First-principles data

When a (11-20) slab of Al2CuTi (R-3m, #166) (7.1-Å-thick slab) is calculated with DFT-HSE06 (remark: doubtful: it includes the strain energy of another functional's geometry), the surface energy is 1.3 J/m².